First-principles data

We ran GGA-PBEsol on adsorbed atomic Cl on the (111) surface of cubic Ir (iridium) (space group Fm-3m, no. 225) (vicinal (332) face without reconstruction, 12.5 Å terraces separated by close-packed B ledges (triangular microfacets), one chlorine atom per 8.1 Å of ledge, Cl occupying an hcp hollow at the ledge and bonding to 1 ledge and 2 terrace Ir) (remark: not checked against measurements; on a coarse k-mesh; may be a saddle) and found that its E − E(most stable step site) is 0.61 eV.
When an O atom (neighbours Zn at 1.83 Å (which has 3 O), Zn at 2.07 Å (4 O), Zn at 2.08 Å (4 O), Zn at 2.09 Å (4 O); 2.38 Å from the defect) at an O vacancy (charge +2; the missing O was bonded to 1 In and 3 Zn; nearest metals Zn at 2.1 Å, Zn at 2.3 Å, In at 2.6 Å, Zn at 2.9 Å and Zn at 2.9 Å) in amorphous In-Zn-O with In:Zn = 1:2 is calculated with r²SCAN (remark: not checked against measurements; a learned potential made the glass; without the cell's charged background, about 0.2 eV higher per unit of positive charge; with the core hole its sign may differ), the initial-state chemical shift of the O 1s binding energy from its mean in the defect-free film is 0.59 eV and the ΔE_B(O 1s, initial state) with respect to the same site in the defect-free cell is 0.38 eV.
When an O atom (neighbours Ga at 1.83 Å (which has 4 O), Zn at 1.94 Å (4 O), Zn at 2.01 Å (5 O); 1.5 Å from the defect) at an O vacancy (charge +2; the missing O was bonded to 4 Zn; nearest metals Zn at 1.8 Å, Zn at 2.1 Å, Zn at 2.4 Å, Zn at 2.5 Å and Ga at 3.0 Å) in amorphous Ga-Zn-O with Ga:Zn = 1:1 is calculated with r²SCAN (remark: not checked against measurements; a learned potential made the glass; without the cell's charged background, about 0.2 eV higher per unit of positive charge; with the core hole its sign may differ), the initial-state chemical shift of the O 1s binding energy from its mean in the defect-free film is -0.09 eV and the ΔE_B(O 1s, initial state) with respect to the same site in the defect-free cell is 0.47 eV.
We ran r²SCAN on a Ga atom (bonded to 5 O; to 4 O without the defect; 3.36 Å from the defect) at an O vacancy holding two H (charge 0; as two H on metals; the missing O was bonded to 2 In and 1 Zn; nearest metals Zn at 2.0 Å, In at 2.1 Å, Zn at 2.9 Å, In at 3.1 Å and Zn at 3.4 Å) in amorphous In-Ga-Zn oxide (In:Ga:Zn = 2:1:2) (remark: not checked against measurements; a learned potential made the glass; includes a lasting rearrangement of the glass; with the core hole its sign may differ) and found that its initial-state chemical shift of the Ga 1s binding energy from its mean in the defect-free film is -0.33 eV and its ΔE_B(Ga 1s, initial state) with respect to the same site in the defect-free cell is -0.41 eV.
We ran PBEsol on r²SCAN geometries on vacancy-assisted silicon migration in hexagonal MoP (molybdenum phosphide) (space group P-6m2, no. 187) (substituting for Mo, as a complex with a vacant Mo site) (remark: not checked against measurements; a structure wasn't relaxed in its final electronic state) and found that its solute–vacancy binding energy (positive = attractive) is 0.47 eV.
We ran DD-PBE0 on HSE06 geometries on hafnium at a substitutional site (Hf(C)) in cubic diamond (carbon) (charge +1, spin 1/2, about Cs symmetry, nucleus: C with 4 C at 1.49 to 1.58 Å and 1 Hf at 2.54 Å, 1.49 Å from the atom with the most spin, mean of 2 alike) and found that its A_iso(¹³C) is -5.92 MHz, its anisotropic ¹³C HFC A_aniso (A∥ = A_iso + 2A_aniso) is 3.05 MHz and its atomic spin population (Voronoi partitioning) is 0.017 electrons.
When the hafnium-hafnium pair (Hf(Si)–Hf(Si)) in β-silicon nitride (space group P6_3/m, no. 176) (minimum-energy configuration at every charge state) is calculated with DD-r²SCAN (remark: not checked against measurements), the ε(-/2-) − E_v is 5.51 eV, the pressure coefficient of ε(-1/-2) − E_V is -6 meV/GPa and the pressure derivative of the (-1/-2) level depth below the conduction-band minimum is 20 meV/GPa.
When an O atom (of a hydroxyl; neighbours Ga at 1.94 Å (which has 4 O), Zn at 2.19 Å (4 O), Zn at 2.21 Å (4 O); H at 0.989 Å; 0.99 Å from the defect) at interstitial H (charge +1; as a hydroxyl; nearest metals Ga at 2.4 Å, Ga at 2.6 Å, Zn at 2.7 Å, Zn at 2.9 Å and In at 3.2 Å) in amorphous InGaZnO4 of low density (4.75 g/cm³) (1 eV broadening, energy scale calibrated to ZnO's measured peak) is calculated with r²SCAN with a full core hole (remark: not checked against measurements; a learned potential made the glass), the cross section at the 1st of 3 maxima in the O K-edge NEXAFS spectrum is 1.13 Mb, the σ_peak (O K-edge, 2nd of 3 peaks) is 1.47 Mb and the O K-edge XAS peak height (absolute cross section, 3rd of 3 peaks) is 1.22 Mb.
We ran rev-vdW-DF2 on the reaction MoO2Cl2* + Si* → MoO2Cl* + SiCl* on Si-terminated Mo3Si(110) precovered with 8.9 Si per nm² (1.35 nm² cell) (remark: the surface itself rearranges; the layer rearranges into a higher form than its reference, and a lower one may exist; a lower path, on which other bonds change too, may exist; further bonds break past the saddle) and found that its length of the breaking Mo-Cl bond in the transition state is 2.57 Å, its Cl-Si separation at the saddle point for the nascent bond is 2.31 Å, its ν‡ (magnitude of the imaginary frequency, fixed slab) is 15 cm⁻¹, its Bader charge on the adsorbate in the transition state (net) is -2.38 e and its ZPE difference between transition state and initial state is -0.01 eV.
When a substitutional platinum impurity at the aluminum site (Pt(Al)) in AlN (aluminum nitride) (spin magnetic moments of 1 and 2 μB in charge states +2 and +1, respectively) is calculated with r²SCAN, the mass-weighted displacement ΔQ between charge states +2 and +1 is 1.35 amu^½ Å and the maximum ionic displacement between the +2 and +1 charge states is 0.11 Å.
We ran r²SCAN ΔSCF on the niobium-vacancy pair (Nb(Zr)–Va(Zr)) in monoclinic zirconia (charge -3, atom: O with 2 Zr at 1.93 to 2.02 Å, 2.1 Å from the defect) (remark: such values missed their lab check) and found that its oxygen 1s core-electron binding energy minus its value at the same site in the defect-free lattice is -1.35 eV, its O 1s BE shift referenced to the mean over O sites in the pristine host is -1.57 eV, its O 1s initial-state CLS vs. the equivalent site in defect-free bulk is -1.22 eV and its final-state term of the O 1s CLS (referenced to the equivalent site in the defect-free bulk) is -0.13 eV.
We ran r²SCAN on W self-diffusion along the coincidence interface of W(001) with TiN(001) (near-coincidence 8:9 cell, rotated through 45°, TiN layer under -0.2% and -0.2% in-plane strain) (remark: this method missed its lab check; an idealized interface) and found that its E_f(V_W) is 0.44 eV and its energy of formation of a W self-interstitial is 0.84 eV.
We ran optB86b-vdW on r²SCAN geometries on vacancy-assisted iridium migration in cubic Ag (silver) (space group Fm-3m, no. 225) (substituting for Ag, as a complex with a vacant Ag site) (remark: the same calculation in r2SCAN missed its lab check on differences between solutes) and found that its diffusion activation energy at the equilibrium vacancy concentration is 2.38 eV and its extrinsic diffusion activation energy (fixed vacancy concentration) is 1.43 eV.
When a Ga atom (bonded to 5 O; 3.65 Å from the defect) at an O vacancy holding two H (charge 0; as two H on metals; the missing O was bonded to 3 Ga; nearest metals Ga at 1.8 Å, Ga at 1.9 Å, Ga at 2.0 Å, Ga at 2.8 Å and Ga at 3.2 Å) in am-Ga2O3 is calculated with HSE06 on r²SCAN geometries (remark: such values missed their lab check; a learned potential made the glass; the sign means little, as η is near 1), the quadrupole interaction constant C_Q of the ⁷¹Ga nucleus is 18.7 MHz.
When interstitial Ni in zinc-blende InP (space group F-43m) (charge +1, 1 unpaired electron, no free-carrier scattering, 1e20 defects/cm³) is calculated with r²SCAN + T-matrix and Boltzmann transport (remark: this method missed its lab check on dopants that give free carriers; the defect's scattering is probably a little low; leaves out scattering by the defect's spin or reorientation), the lattice thermal conductivity κ_L at 300 K with the defect modeled as a massless force-constant perturbation is 29.1 W/(m·K).
We ran LAK on r²SCAN geometries on an O atom (neighbours In at 2.12 Å (which has 5 O), In at 2.19 Å (4 O), In at 2.33 Å (5 O), Zn at 2.37 Å (4 O); 2.43 Å from the defect) at an O vacancy (charge +2; the missing O was bonded to 3 In; nearest metals In at 2.3 Å, In at 2.5 Å, In at 2.8 Å, In at 3.2 Å and In at 3.2 Å) in amorphous In-Zn-O with In:Zn = 5:1 (remark: such values missed their lab check; a learned potential made the glass) and found that its nuclear quadrupole coupling constant C_Q of ¹⁷O is 2.69 MHz and its quadrupolar asymmetry parameter η_Q is 0.66.
When a free-standing 0.86 nm diameter [001] nanowire of PdSi (space group Pnma) (24 atoms per repeat, as Pd12Si12, 300 K, current along the wire) is calculated with PBEsol + non-self-consistent spin-orbit coupling on rescaled r²SCAN geometries (remark: not checked against measurements; partly reconstructed from the ideal cut), the ballistic conductance G_b with E_F shifted by -0.2 eV is 2.27 G₀, the ballistic conductance G_b with E_F shifted by -0.1 eV is 3.00 G₀, the ballistic conductance G_b with E_F shifted by +0.1 eV is 1.98 G₀ and the ballistic conductance G_b with E_F shifted by +0.2 eV is 1.66 G₀.
When the fluorine-titanium pair (F(O)–Ti(Hf)) in HfZrO4 (HZO) (space group Pc, no. 7) (polar orthorhombic phase, Hf and Zr in alternate (001) planes, charge -1, spin 1, on the O site with 2 Hf and 1 Zr at a mean 2.11 Å, about C1 symmetry, nucleus: O with 1 Hf at 2.10 Å, 2 Zr at 2.13 to 2.18 Å and 1 Ti at 2.20 Å, 2.2 Å from the atom with the most spin) is calculated with DD-PBE0 on HSE06 geometries, the isotropic part of the ¹⁷O hyperfine tensor is 1.26 MHz, the anisotropic part b of the ¹⁷O hyperfine interaction (A∥ = a_iso + 2b) is -1.16 MHz and the atomic spin population (Voronoi partitioning) is 0.038 electrons.
We ran LAK on r²SCAN geometries on an O atom (bonded to 1 In and 2 Ga at 1.84 to 2.14 Å) in amorphous In-Ga-O with In:Ga = 1:2 (quenched structure 4, no defects) (remark: such values missed their lab check; a learned potential made the glass) and found that its nuclear quadrupole coupling constant C_Q of ¹⁷O is 4.94 MHz.
When vacancy-assisted rhenium migration in hexagonal Hf (hafnium) (space group P6_3/mmc, no. 194) (substituting for Hf, as a complex with a vacant Hf site) is calculated with RPBE on r²SCAN geometries (remark: not checked against measurements), the activation energy for migration within the (001) plane is 0.92 eV, the upper bound on the migration barrier for three-dimensional diffusion is 1.02 eV, the E_saddle,max (solute hops) − E_min (solute–vacancy pair) is 0.92 eV and the solute–vacancy binding energy (positive = attractive) is 0.17 eV.
When CoCp(CO)2 adsorbed on Co/Si-terminated CoSi(100) precovered with 5.1 CH3 per nm² (lateral cell area: 1.56 nm²) is calculated with RPBE//rev-vdW-DF2 (remark: the same calculation in rev-vdW-DF2 missed its lab check on clean surfaces), the ΔE_ads (negative for stable adsorption) is 0.24 eV and the change in adsorbate binding energy from the clean surface (positive = weakened, negative = strengthened) is 1.03 eV.
When the band of the rock of CH3 bonded to C (mixed with the wag of CH2 bonded to C and Zn; the 2nd highest in wavenumber of 5 such; one mode per cell) at the reacting site after the step ZnEt2 → ZnEt* + Et* on bare Mo(110) surface (A_cell = 1.1 nm²) is calculated with rev-vdW-DF2 (remark: such values missed their lab check in r2SCAN+rVV10; the product may have lower forms), the harm. freq. is 1109 cm⁻¹.
We ran DD-r²SCAN on a substitutional gold impurity at the gallium site (Au(Ga)) in GaAs (gallium arsenide) (spin magnetic moments of 3 and 2 μB in charge states +1 and 0, respectively) (remark: the spin is unsure; such values missed their lab check) and found that its FWHM at 0 K of the luminescence from electron capture by a centre of charge +1 is 0.10 eV.
When Zr migration by the vacancy mechanism in TiSi2 (space group Cmcm) (on Ti's site, paired with a vacancy of Ti, axes a < c < b) is calculated with r²SCAN (remark: not checked against measurements), the solute–vacancy binding energy (positive = attractive) is 0.06 eV.
When the aluminum interstitial (Al(i)) in rutile germanium dioxide (space group P4_2/mnm, no. 136) (direction-averaged, q = +3, n_def = 1e20 cm⁻³, carrier-phonon scattering not included) is calculated with HSE06 (partly with r²SCAN force constants) + T-matrix and Boltzmann transport (remark: the same calculation in r2SCAN missed its lab check on dopants that give free carriers; the defect's scattering is probably a little low), the lattice thermal conductivity κ_L at 300 K with the defect modeled as a massless force-constant perturbation is 31.7 W/(m·K).
When tetragonal Ta4N3 (space group I4/mmm, no. 139) (ordered-vacancy NaCl-type structure) is calculated with optB86b-vdW on r²SCAN geometries, the ΔE_f is -1.09 eV atom⁻¹.
We ran r²SCAN-D4/SMD//B3LYP-D4 on the H2O2-mediated cleavage of the Si-N bond of the silicon nitride cluster model Si(NHSiH3)2(OH)-NHSiH3 in water, the O-O bond of H2O2 staying intact (3 additional explicit water molecules, 1 M etchant, associative pathway, not the lowest path found) (remark: this method missed its lab check; ωB97M-V's Si-N barriers are far below those from measured etch rates) and found that its ΔG‡(25 °C, largest rise from reactants or any earlier minimum) is 86.9 kJ/mol.
We ran LAK on r²SCAN geometries on an O atom (bonded to 3 In and 1 Zn; 3.89 Å from the defect) at an O vacancy holding one H (charge +1; as H on metal; the missing O was bonded to 1 In and 3 Zn; nearest metals Zn at 2.0 Å, In at 2.2 Å, Zn at 2.3 Å, In at 3.0 Å and Zn at 3.1 Å) in amorphous In-Zn-O with In:Zn = 1:1 (remark: such values missed their lab check; a learned potential made the glass; includes a lasting rearrangement of the glass) and found that its nuclear quadrupole coupling constant C_Q of ¹⁷O is -2.69 MHz.
When NaCl-type MgO with 2 Ge on Mg sites and 2 vacant Mg sites in 16 formula units (most favorable arrangement found, cell and ions relaxed, space group P4/mmm, referred to pseudo-cubic axes a ≤ b ≤ c) is calculated with DFT-LDA (remark: not checked against measurements; functionals disagree on whether it's polar; includes local shifts around the defects), the P_ion (formal charges) is 0.0 μC/cm2.
When the reaction H2O → OH* + H* (dissociative adsorption) on Pt(111) clean surface (lateral cell area of 1.07 nm²) is calculated with r²SCAN+rVV10 (remark: its electronic state is in doubt), the R(H-O) in the transition-state geometry, bond broken is 1.62 Å and the lower bound on the imaginary frequency of the transition state is 520 cm⁻¹.
We ran r²SCAN+rVV10 on the ligand transfer F* + SiCl4 → Cl* + SiFCl3, which hands Cl to the added Ga atom (originally bonded to 6 F) on GaF3(01-12) slab with one more GaF3 unit (A = 2.01 nm² per surface cell) (remark: not checked against measurements) and found that its pre-reaction adsorption energy, negative for a bound state is -0.71 eV, its ΔE from separated reactants to adsorbed products, prior to desorption is -0.29 eV and its reaction energy with the surface in its lowest-energy configuration found, separated reactants to separated products is -0.85 eV.
We ran RPBE-D3(0) on r²SCAN+rVV10 geometries on one B atom interacting with a free-standing 1H-WS2 monolayer containing one V_S on its top face (landing site when arriving from above) and found that its net spin magnetisation is 1 Bohr magnetons.